DFT results

WC gives a substitutional H impurity at the O site (site 3 of 3) in O<sub>2</sub>Ti (C222<sub>1</sub>) (1 in 24) (remark: doubtful: the moment doesn't fit the electron count, so bands are partly filled on this k-mesh) a total spin moment m<sub>s</sub> of the cell of 0.597 Bohr magnetons and a max. atomic spin moment m<sub>s</sub> of 0.124 Bohr magnetons.
PBE gives a substitutional Cd impurity at the Ga site in GaInO<sub>6</sub>Sc<sub>2</sub> (R3) (1 in 4) (remark: doubtful: a missing or small moment may come from starting with too little spin, or none) a total spin moment m<sub>s</sub> of the cell of 0.000 Bohr magnetons and a max. atomic spin moment m<sub>s</sub> of 0.000 Bohr magnetons.
PBEsol predicts that Se substituting for Cl in SrBiO2Cl (Cmcm) (16.7% Se) has a total spin moment m<sub>s</sub> of the cell of 1 Bohr magnetons and a max. atomic spin moment m<sub>s</sub> of 0.402 Bohr magnetons.
LDA+U predicts that Co substituting for Ag in chalcopyrite AgAlS2 (I-42d) (1 in 8) has a total spin moment m<sub>s</sub> of the cell of 2 Bohr magnetons and a max. atomic spin moment m<sub>s</sub> of 1.856 Bohr magnetons.
PBEsol gives a substitutional S impurity at the F site in alpha-F<sub>2</sub>HK (I4/mcm) (1 in 16) a total spin moment m<sub>s</sub> of the cell of 1 Bohr magnetons and a max. atomic spin moment m<sub>s</sub> of 0.207 Bohr magnetons.
r²SCAN+D4 gives a substitutional Cu impurity at the Hg site in orthorhombic HgO (1 in 16) a total spin moment m<sub>s</sub> of the cell of 1 Bohr magnetons and a max. atomic spin moment m<sub>s</sub> of 0.614 Bohr magnetons.
PBEsol gives a substitutional N impurity at the O site (site 1 of 2) in Mg<sub>2</sub>O<sub>4</sub>Si (P-3m1) (1 in 24) a total spin moment m<sub>s</sub> of the cell of 1 Bohr magnetons and a max. atomic spin moment m<sub>s</sub> of 0.435 Bohr magnetons.
PBE+D3(BJ) gives As substituting for Se in In4Te2SeS (P3m1) (1 in 4) (remark: doubtful: the moment doesn't fit the electron count, so bands are partly filled on this k-mesh) a total spin moment m<sub>s</sub> of the cell of 0.553 Bohr magnetons and a max. atomic spin moment m<sub>s</sub> of 0.038 Bohr magnetons.
RPBE predicts that a substitutional Ti impurity at the In site in chalcopyrite CuInSe<sub>2</sub> (I-42d) (10% Ti) (remark: doubtful: the moment doesn't fit the electron count, so bands are partly filled on this k-mesh) has a total spin moment m<sub>s</sub> of the cell of 0.750 Bohr magnetons and a max. atomic spin moment m<sub>s</sub> of 0.698 Bohr magnetons.
PBE gives a substitutional Ti impurity at the Ga site in Cs<sub>2</sub>F<sub>2</sub>GaH<sub>4</sub>Li (C2/m) (1 in 4) a total spin moment m<sub>s</sub> of the cell of 1 Bohr magnetons and a max. atomic spin moment m<sub>s</sub> of 0.687 Bohr magnetons.
PBEsol gives a substitutional N impurity at the C site (site 6 of 6) in C<sub>6</sub>Si<sub>5</sub>Sn (P3m1) (1 in 24) (remark: doubtful) a total spin moment m<sub>s</sub> of the cell of 0.118 Bohr magnetons and a max. atomic spin moment m<sub>s</sub> of 0.006 Bohr magnetons.
PBE+D3(BJ) gives a neutral Si vacancy in SiO2 (Fddd) (36-atom cell) a total spin moment m<sub>s</sub> of the cell of 4 Bohr magnetons and a max. atomic spin moment m<sub>s</sub> of 0.954 Bohr magnetons.
PBE gives Co substituting for Si (next to 1 Ge and 3 Si) in SiGe (P-1) (1 in 16) (remark: doubtful: the moment doesn't fit the electron count, so bands are partly filled on this k-mesh) a total spin moment m<sub>s</sub> of the cell of 0.641 Bohr magnetons and a max. atomic spin moment m<sub>s</sub> of 0.243 Bohr magnetons.
PBEsol predicts that a substitutional Ge impurity at the Al site in AlGaO<sub>3</sub> (R3c) (25% Ge) (remark: doubtful: the moment doesn't fit the electron count, so bands are partly filled on this k-mesh) has a total spin moment m<sub>s</sub> of the cell of 0.611 Bohr magnetons and a max. atomic spin moment m<sub>s</sub> of 0.214 Bohr magnetons.
LDA predicts that a neutral Ba vacancy in cubic BaSnO3 (Pm-3m) (35-atom cell) (remark: doubtful: the moment doesn't fit the electron count, so bands are partly filled on this k-mesh) has a total spin moment m<sub>s</sub> of the cell of 1.593 Bohr magnetons and a max. atomic spin moment m<sub>s</sub> of 0.086 Bohr magnetons.
PBE gives a neutral O self-interstitial in B<sub>2</sub>BaCuO<sub>5</sub> (C2) (27-atom cell) a total spin moment m<sub>s</sub> of the cell of 1 Bohr magnetons and a max. atomic spin moment m<sub>s</sub> of 0.469 Bohr magnetons.
PBE predicts that a substitutional Ba impurity at the Cs site in B2 ClCs (12.5% Ba) (remark: doubtful) has a total spin moment m<sub>s</sub> of the cell of 0.334 Bohr magnetons and a max. atomic spin moment m<sub>s</sub> of 0.108 Bohr magnetons.
LDA gives a substitutional Sb atom in S (P3<sub>1</sub>21) (1 in 27) a total spin moment m<sub>s</sub> of the cell of 1 Bohr magnetons and a max. atomic spin moment m<sub>s</sub> of 0.288 Bohr magnetons.
LAK gives a substitutional Br impurity at the S site (site 2 of 5) in HgMg<sub>4</sub>S<sub>5</sub> (Cm) (1 in 15) (remark: doubtful: the moment doesn't fit the electron count, so bands are partly filled on this k-mesh) a total spin moment m<sub>s</sub> of the cell of 0.556 Bohr magnetons and a max. atomic spin moment m<sub>s</sub> of 0.059 Bohr magnetons.
WC predicts that a neutral missing Cd atom (site 2 of 3) in Be<sub>3</sub>Cd<sub>3</sub>S<sub>5</sub>Se (P3m1) (36-atom cell) (remark: doubtful: the moment doesn't fit the electron count, so bands are partly filled on this k-mesh) has a total spin moment m<sub>s</sub> of the cell of 0.823 Bohr magnetons and a max. atomic spin moment m<sub>s</sub> of 0.163 Bohr magnetons.
PBE+U gives a substitutional Ge impurity at the Sc site in Al<sub>3</sub>O<sub>6</sub>Sc (R3) (1 in 4) a total spin moment m<sub>s</sub> of the cell of 1 Bohr magnetons and a max. atomic spin moment m<sub>s</sub> of 0.258 Bohr magnetons.
PBE predicts that a substitutional Se impurity at the I site in Ba<sub>2</sub>I<sub>2</sub>O (Ibam) (12.5% Se) has a total spin moment m<sub>s</sub> of the cell of 0.999 Bohr magnetons and a max. atomic spin moment m<sub>s</sub> of 0.407 Bohr magnetons.
LDA predicts that a neutral missing Ga atom in GaInO<sub>3</sub> (R3c) (40-atom cell) has a total spin moment m<sub>s</sub> of the cell of 2.999 Bohr magnetons and a max. atomic spin moment m<sub>s</sub> of 0.290 Bohr magnetons.
PBE predicts that a neutral vacancy on the Cd sublattice (V(Cd)) (next to 2 Se and 2 Te) in orthorhombic ordered CdS0.125Se0.125Te0.75 (Pmm2, no. 25) (simulation box of 32 atoms) (remark: doubtful: the moment doesn't fit the electron count, so bands are partly filled on this k-mesh) has a total spin moment m<sub>s</sub> of the cell of 1.22 Bohr magnetons and a max. atomic spin moment m<sub>s</sub> of 0.178 Bohr magnetons.
PBEsol gives Ga substituting for Si (site 2 of 2) in kyanite (Al2SiO5) (P-1) (1 in 4) a total spin moment m<sub>s</sub> of the cell of 1 Bohr magnetons and a max. atomic spin moment m<sub>s</sub> of 0.231 Bohr magnetons.
r2SCAN gives a neutral Ge vacancy (site 5 of 9) in Ge9Si (Cm) (30-atom cell) (remark: doubtful) a total spin moment m<sub>s</sub> of the cell of 0.222 Bohr magnetons and a max. atomic spin moment m<sub>s</sub> of 0.023 Bohr magnetons.
HSE06 predicts that a neutral missing P atom in BP (P6<sub>3</sub>/mmc) (48-atom cell) has a total spin moment m<sub>s</sub> of the cell of 1 Bohr magnetons and a max. atomic spin moment m<sub>s</sub> of 0.032 Bohr magnetons.
PBEsol predicts that a neutral missing Hf atom (site 1 of 2) in BaHf<sub>3</sub>O<sub>9</sub>Sr<sub>2</sub> (P4/mmm) (30-atom cell) has a total spin moment m<sub>s</sub> of the cell of 3.904 Bohr magnetons and a max. atomic spin moment m<sub>s</sub> of 0.465 Bohr magnetons.
PBEsol gives a neutral missing Cu atom in AlCu<sub>2</sub>InO<sub>4</sub> (R-3m) (32-atom cell) (remark: doubtful) a total spin moment m<sub>s</sub> of the cell of 0.461 Bohr magnetons and a max. atomic spin moment m<sub>s</sub> of 0.111 Bohr magnetons.
LDA predicts that a neutral missing H atom in CdH<sub>2</sub>O<sub>2</sub> (P-3m1) (30-atom cell) has a total spin moment m<sub>s</sub> of the cell of 0.962 Bohr magnetons and a max. atomic spin moment m<sub>s</sub> of 0.231 Bohr magnetons.
HSEsol predicts that Hf substituting for Ta in Ta2O5 (Pmmn) (12.5% Hf) (remark: doubtful) has a total spin moment m<sub>s</sub> of the cell of 0.500 Bohr magnetons and a max. atomic spin moment m<sub>s</sub> of 0.119 Bohr magnetons.
rVV10 predicts that a neutral missing O atom (site 1 of 6) in MoO<sub>6</sub>W (Pm) (32-atom cell) (remark: doubtful) has a total spin moment m<sub>s</sub> of the cell of 0.222 Bohr magnetons and a max. atomic spin moment m<sub>s</sub> of 0.051 Bohr magnetons.